We ran HSE on Ra₂Sn in No. 225 and found that its computed bandgap is 0.22 eV.

We ran r2SCAN+D3(BJ) on Pd10Sn2TeSe3 in Amm2 and found that its computed bandgap is 0.00 eV.